Simulation summary

LAK + Boltzmann transport with a constant relaxation time gives theta-CuGa2 (r²SCAN geometry) (remark: the same calculation in r2SCAN missed its lab check on Hall coefficients for a constant mean free path; a component's sign depends on the scattering that is assumed) a low-field ordinary Hall constant at 295 K for a field applied along the a direction (positive if hole-like) of -0.440 ×10⁻¹⁰ m³/C, an ordinary weak-field Hall coefficient at 295 K with the field along the c axis (negative for electron-like carriers) of 0.252 ×10⁻¹⁰ m³/C and a direction-averaged initial slope dρ_H/dB of the ordinary Hall resistivity at 295 K (negative if electron-like) of -0.209 ×10⁻¹⁰ m³/C.

rev-vdW-DF2 predicts that the reaction TaBr5(g) + 9/2 SiH3N(CH3)2(g) → TaSi2(s) + 9/2 CH3NCH2(g) + 5/2 SiBr2(g) + 9 H2(g) (remark: this method missed its lab check, putting depositions too far uphill) has an electronic contribution to the reaction energy of 8.26 eV, a reaction free energy at 200 °C with each gas at 1 bar of 0.64 eV, a reaction free energy at 300 °C with each gas at 1 bar of -0.70 eV and a reaction free energy at 400 °C with each gas at 1 bar of -2.06 eV.

r2SCAN with semicore states gives an O atom (bonded to 2 In and 2 Zn at 1.98 to 2.18 Å) in melt-quenched amorphous InGaZnO4 (quench rate 270 K/ps) (no defects, quench #7) (remark: such values missed their lab check; a learned potential made the glass) an electric quadrupole coupling constant C_Q of the O-17 nucleus of 1.90 MHz.

B3LYP-D4/C-PCM with no outer waters predicts that [Pd(OH)4(H2O)2] (solvent: water) (octahedral, S = 0) has an O-H bond distance (most positive H) of 0.974 Å, a zero-point vibrational energy (ZPVE) of 273.0 kJ/mol and a CN_Pd of 6.

r2SCAN on r2SCAN+rVV10 geometries gives a Cl atom (bonded to Ta; Cl-Ta 2.25 Å; one of 2 alike) of intact adsorbed TaCl5 on p(2×2) asymmetric-dimer reconstruction of clean Si(100) (surface coverage 0.85 nm⁻²) (remark: partly dissociated, with a bond stretched by over 18%; at best metastable, as a reacted form is lower; less sure, as electrons probably drifted into a level that the hole pulls down) a final-state partial charge on Cl from Bader analysis, including the charge of the core hole of 0.08 e and an extra electrons in the adsorbate's Bader volumes with the core hole relative to the ground state (overestimate of charge transfer) of 0.45.

rev-vdW-DF2 predicts that the reaction Ru(Me-amd)2* → Ru(CH3NC(CH3)NCH2)(Me-amd)* + H* on Ru/Si-terminated CsCl-type RuSi(110) (Me-amd: N,N'-dimethylacetamidinate) (remark: this method puts whole depositions too far uphill) has a reaction energy with each species adsorbed separately of 0.65 eV.

PBEsol on rescaled r2SCAN geometries predicts that a freestanding nanowire (growth direction [111], diameter 0.77 nm) of metallic silver (Fm-3m, #225) (periodic cell containing 19 atoms) (remark: this method missed its lab check on elements' work functions; may not be converged in k-points) has a workfunction ϕ of 4.37 eV.

PBEsol ΔSCF on r2SCAN+rVV10 geometries gives a surface Mo atom (bonded to O and 10 Mo, and to S of the adsorbate; 1.1 Å below the adsorbate-free surface's top heavy atom) beside intact adsorbed thiophene on Mo(110), with half a layer of O in threefold hollows (2×1) (coverage 0.89 per nm²) (remark: its lab check passed, but had no case like this) a Mo 3d5/2 binding energy (referenced to the Fermi level, calibrated to one measured line) of 228.04 eV and a Mo 3d5/2 binding energy shift relative to the substrate peak of 0.14 eV.

harmonic transition-state theory on r2SCAN+rVV10//rev-vdW-DF2 predicts that the reaction dmap* → CH3N(CH3)CH2C(CH3)O* + H* on Ni/Si-terminated NiSi(010) (axes b < a < c) (dmap: 1-dimethylamino-2-propoxide) (remark: the same calculation in rev-vdW-DF2 missed its lab check on barriers; the barrier may be too low, as DFT didn't follow the whole path) has a lg(k_fwd/s⁻¹) at 200 °C of 2.7, a lg(k_fwd/s⁻¹) at 300 °C of 4.5, a lg(k_fwd/s⁻¹) at 400 °C of 5.7 and a log₁₀(k_−1/s⁻¹), reverse step, per site with θ = 1 for each reacting adsorbate, T = 300 °C of 0.3.

scalar-relativistic ωB97M-V predicts that the iron–lutetium neutral-atom pair in isolation (head-on approach along the lowest potential curve found, at the stated c.m. energy) (remark: not checked against measurements) has a minimum interatomic separation R_min in a collision at 1000 eV of 0.629 Å and a minimum interatomic separation R_min in a collision at 3000 eV of 0.4562 Å.

LDA on rescaled PBEsol geometries gives the step along [0001] on the (10-10) surface of Ru (P63/mmc) (unreconstructed, terrace ending in a close pair of planes, one layer high, from the vicinal (4-1-30) surface with terraces 9.4 Å wide, lowest-energy edge termination in PBEsol, whose least coordinated atom is Ru with 7 neighbours) (remark: the same calculation in r2SCAN+rVV10 missed its lab check) a step energy per repeat unit along the edge of 1136 meV and an E_step per unit length of 269.2 meV/Å.

HSE06-D3(BJ)//r2SCAN+rVV10 gives the reaction N-H* + SiMe2(NMe2)2 → N-SiMe2(NMe2)* + HNMe2 (SiMe2(NMe2)2 = bis(dimethylamino)dimethylsilane) on AlN(0001) with 3/4 ML NH2 and 1/4 ML NH3 on the top-layer Al atoms (in-plane cell area 1.00 nm²) (remark: not checked against measurements; includes a surface proton's move; the polar slab has an unscreened field) an E(adsorbed products) − E(separated reactants) of 0.32 eV, a reaction energy from the separated reactants to the separated products of 0.81 eV and a gaseous product desorption energy of 0.49 eV.

r2SCAN+rVV10//rev-vdW-DF2 predicts that CH3CH2CH2CH3 on the (111) surface of nickel (remark: the same calculation in rev-vdW-DF2 missed its lab check) has an Ead (negative = bound) of -0.58 eV and a formation energy (reference species: CH4(g), H2(g)) of 1.63 eV.

rev-vdW-DF2//r2SCAN+rVV10 predicts that Al(NMe2)3 adsorbed on amorphous HfO2 with 6.7 OH per nm² (undissociated, 0.84 molecules/nm²) (remark: not checked against measurements; one small patch, and a learned potential made the glass; counts from the monomer, though the vapour can be largely dimers; at best metastable, as a reacted form is lower in r2SCAN+rVV10) has an energy of adsorption, negative when adsorption is favorable of -2.12 eV.

HSE06+rVV10 on r2SCAN+rVV10 geometries gives one tantalum atom on a suspended hexagonal BN single layer with a four-atom nanopore centred on a missing B site, its three neighbours also missing (as-landed position, N_sheet = 68 with PBC) a highest occupied level relative to vacuum on the atom side of -4.07 eV and a LUMO energy relative to the vacuum level on the atom's side of -2.45 eV.

PBEsol gives a substitutional rhenium impurity at the ruthenium site in B2 ruthenium monoaluminide (remark: not checked against measurements) a change in defect formation energy at -1.5% volumetric strain under hydrostatic deformation of 38 meV, a change in defect formation energy at +1.5% volumetric strain under hydrostatic deformation of -36 meV, a formation energy shift under -2% in-plane biaxial strain on (001) of 57 meV, a formation energy shift under +2% in-plane biaxial strain on (001) of -58 meV, a change in defect formation energy at -1% strain under uniaxial stress along [100] of 9 meV and a change in defect formation energy at +1% strain under uniaxial stress along [100] of -8 meV.